Computed values

compound, system, functional, remark, result
amorphous InZnO_x (In/Zn = 5/1), "In atom (bonded to 6 O; 3.32 Å from the defect) at interstitial H (charge +1; as a hydroxyl; nearest metals In at 2.6 Å, In at 2.6 Å, In at 2.6 Å, In at 2.8 Å and Zn at 2.8 Å)", LAK on r2SCAN geometries, "such values missed their lab check, which had only other elements; a learned potential made the glass; includes a lasting rearrangement of the glass", ¹¹⁵In quadrupolar coupling constant C_Q -111 MHz
amorphous In-Ga-Zn oxide (In:Ga:Zn = 1:4:1), "O atom (bonded to 2 In and 1 Ga; to 2 In, 1 Ga and 1 Zn without the defect; 2.64 Å from the defect) at an O vacancy holding one H (charge +1; as H on metal; the missing O was bonded to 1 In and 2 Ga; nearest metals Ga at 1.8 Å, Ga at 1.9 Å, In at 2.4 Å, Ga at 3.2 Å and Ga at 3.5 Å)", r²SCAN, such values missed their lab check; a learned potential made the glass, ¹⁷O C_Q 4.79 MHz; η (EFG) 0.16
2H-MoS2 (P63/mmc) with V on 3.12% of the Mo sites (5.8×10²⁰ cm⁻³), "bulk layered crystal, periodic array of neutral dopants, at the undoped r2SCAN+rVV10 lattice, no spin-orbit coupling", LAK on r2SCAN+rVV10 geometries, not checked against measurements, "Fermi velocity relative to that of the undoped band, corrected for supercell zone folding 0.98; Fermi-surface spectral weight of the unfolded band 83 %; proportion of the band's wavefunction weight on V sites at E = E_F 8.6 %; pre-doping band weight on the replaced atom at E_F 2.1 %"
"aqueous conversion of [Te(C3H3O4)(OH)3] (seesaw, singlet, ligand bound by 1 carboxyl O, protonated at carboxyl O) to [Te(C3H3O4)(OH)3(H2O)] (square pyramidal, singlet, ligand bound by 1 carboxyl O, protonated at carboxyl O)", "balanced by liquid water; ligand, in any protonation state: malonate", LC-ωPBE-D3(BJ)/SMD//B3LYP-D4 with no outer waters, not checked against measurements, change in standard Gibbs free energy at 25 °C 20.8 kJ mol⁻¹
Ge(111) with a single hydrogen atom chemisorbed on each first-layer germanium atom, "etch step (*Ge)SiH2(OH) + H2O(g) → *GeH + SiH2(OH)2(g) (H2O breaking the last Si-Ge back bond), 1.25 nm² cell", HSE06-D3(BJ)//r2SCAN+rVV10, "its k-points omit Γ, so the gap may be too wide", "computed band gap of the thin slab before the reaction step, including surface states 1.82 eV; highest occupied level of the slab relative to the vacuum level before reaction -5.03 eV; slab conduction band minimum (CBM) including surface states, relative to vacuum, before reaction -3.21 eV; computed HOMO–LUMO gap of the thin slab at the transition state, including surface states 1.79 eV; computed electronic band gap of the thin slab model at the end of the step, including surface states, with any evolved gas removed 1.82 eV; highest occupied orbital energy ε_HOMO of the slab relative to E_vac (post-step, any volatile product removed) -4.87 eV"
GaAs, "Hf-on-Ga substitution (Hf_Ga), in its lowest form at each charge", HSE, a charge isn't stable at this strain, "ΔE_f (q = 0) at a hydrostatic volume change ΔV/V_0 = +1.5% -83 meV; strain-induced change in formation energy of the defect in charge state 0, most favourable orientation, (001) biaxial strain of +2% -196 meV; formation energy at +1% strain under [110] uniaxial stress relative to the unstrained crystal, charge state 0, energetically most favourable orientation -45 meV"
bare Ir(111), "ordered monolayer of the amine C6H7N (R-NH2 → RNH2*, R = phenyl), 5.24 molecules per nm², 2 per cell", optB88-vdW on rev-vdW-DF2 geometries, this kind of calculation missed its lab check; such changes were mostly too negative; noisy by about 0.05 eV; not every molecule is bonded to the surface, Φ_coated − Φ_uncoated -2.19 eV
the gas-phase protolysis NbH3Cp2 + HI → NbH2Cp2I + H2, -, r2SCAN-D4//ωB97X-D3(BJ), the same calculation in ωB97M-V missed its lab check on transition metals' reaction enthalpies, enthalpy of reaction at 298 K -93.4 kJ mol⁻¹
alpha-quartz SiO₂, "C-Cu pair (C_O–Cuᵢ), in its lowest form at each charge", r²SCAN, not checked against measurements, "Ω_rel for q = -1 with E_F at the valence-band maximum 26.3 Å³; defect relaxation volume in charge state -1 at E_F = E_CBM 11.3 Å³; formation energy shift per percent of tensile biaxial (001) strain, q = -1, at E_F = E_V -96 meV/%; strain derivative of the defect formation energy for uniaxial stress along [100] (tensile strain positive), charge state -1, E_F at the VBM, minimum over defect orientations -55 meV/%; maximum strain derivative of the defect formation energy over orientations, uniaxial tension along [100], charge state -1, Fermi level at the VBM -29 meV/%"
amorphous In-Ga-Zn oxide (In:Ga:Zn = 1:2:1), "O atom (bonded to 1 Ga and 3 Zn; 3.53 Å from the defect) at an O vacancy with one H 2.4 Å away (charge -1; as H on metal; the missing O was bonded to 3 Ga; the metals nearest to the vacant site are Ga at 1.4 Å, Zn at 2.0 Å, Ga at 2.3 Å, Zn at 3.0 Å and Ga at 3.2 Å)", r²SCAN, "not checked against measurements; a learned potential made the glass; metals trap two of the electrons, and in HSE06 such forms are almost never as stable as charge +1; without the cell's charged background, about 0.2 eV higher per unit of positive charge; with the core hole its sign may differ", "O 1s BE shift (initial state only) vs. mean O BE of the defect-free film -0.42 eV; O 1s binding energy shift in the initial-state approximation, relative to the same atom without the defect -0.05 eV"
amorphous In-Ga-Zn oxide (In:Ga:Zn = 2:3:1), "Zn atom (bonded to 4 O; 3.39 Å from the defect) at interstitial H (charge -1; as H on metal; nearest metals Ga at 1.6 Å, In at 1.9 Å, Ga at 2.9 Å, In at 3.3 Å and Ga at 3.4 Å)", HSE06 on r2SCAN geometries, such values missed their lab check; a learned potential made the glass; usually not the lowest form at this charge; includes a lasting rearrangement of the glass, ⁶⁷Zn quadrupolar coupling constant C_Q 10.2 MHz
BHOC(CH₃)(CHC(CH₃)(O))* → BOC(CH₃)(CHC(CH₃)(O))* + H* on Mo(111), -, r2SCAN+rVV10//rev-vdW-DF2, the same calculation in rev-vdW-DF2 missed its lab check, transition-state energy relative to the adsorbed reactant 0.21 eV